Computed values

When monoclinic Ga6PAs5 in C2, #5 is calculated with PBEsol+D3(BJ), the electron band mass is 0.04 m_e.

We ran GFN1-xTB (tight binding) on a neutral Ge vacancy (site 3 of 3) in SnGe7 in R3 (32-atom cell) and found that its DOS within ~0.4 eV of EF is 0.337 states/eV per atom.

When monoclinic Rb3LiAg2Sb2 in Pm, #6 is calculated with MACE-MPA-0 (machine-learned potential), the cell volume per atom is 35.7 A^3/atom.

When hexagonal ordered PdIn0.5Ga0.5 in P6_3/mmc, #194 is calculated with optB88-vdW, the DOS within ~0.4 eV of EF is 0.296 states/eV per atom.